First-principles data

Compound  Symmetry  Functional  Calculated band gap [eV]
Ti₂SnPtS₈  No. 156  GW (G0W0@HSE06)  1.1
SrMg₃PbN₄  No. 8  HSE06  1.4